Computed values

We ran DD-PBE0 on HSE06 geometries on a native nitrogen interstitial in β-trisilicon tetranitride (P6₃/m) (charge 0, spin 1/2, about Cs symmetry, nucleus: Si with 4 N at 1.70 to 1.71 Å, 2.81 Å from the atom with the most spin) and found that its spin density integrated over the atom's Voronoi cell is 0.008 electrons.

We ran optB88-vdW//rev-vdW-DF2 on the reaction SiF4* → SiF3* + F* on Si-terminated hexagonal MoSi2(10-11) (remark: not checked against measurements) and found that its surface reaction energy ΔE, each adsorbate in its own cell is -0.24 eV.

When the reaction [C2H2N3]* + HfCp(NMe2)3 → NMe2* + [C2H2N3]Hf(C5H5)(NMe2)2 (HfCp(NMe2)3 = (cyclopentadienyl)tris(dimethylamido)hafnium) at a full inhibitor layer of 1,2,4-triazole (bound by triazole + OH* → C2H2N3* + H2O; 3.4 per nm²) on a-SiO₂ (4.1 OH/nm²) (A = 1.45 nm², P = 10 Pa) is calculated with transition-state theory on HSE06-D3(BJ)//r2SCAN+rVV10 (remark: not checked against measurements; a higher saddle may lie on the way; an unconfirmed saddle; one patch of a glass that a learned potential made; the by-product is still bonded; the separated products may be too high; the slab has a lower form; with estimated vibrations), the log10(net TOF / s⁻¹) at 150 °C, without competing reactions is 0.3, the log10(net TOF / s⁻¹) at 250 °C, without competing reactions is -0.6 and the log10(net TOF / s⁻¹) at 350 °C, without competing reactions is -1.1.

We ran ωB97M-V//r2SCAN+rVV10 on the reaction Zn* + 2 Cl* + 2 HNMe2(g) → Zn vacancy + Zn(NMe2)2(g) + 2 HCl(g) at a top Zn atom (originally bonded to 4 Cl) on δ-phase ZnCl₂(100) (surface area of 1.82 nm² per cell) (remark: r2SCAN+rVV10 missed its lab check on which materials etch) and found that its overall energy of reaction per atom etched is 5.14 eV.